DFT results

## polar orthorhombic (Pca21) Hf0.5Zr0.5O2 with Gd on 6.25% of the cation sites, Ga on 6.25% of the cation sites and compensating vacancies on 3.12% of the O sites, stress-free, one quasi-random Hf14Zr14Gd2Ga2O62 cell
r²SCAN results
remark: not checked against measurements
lattice constant a: 5.261 Å
lattice constant b: 5.079 Å
lattice constant c: 5.093 Å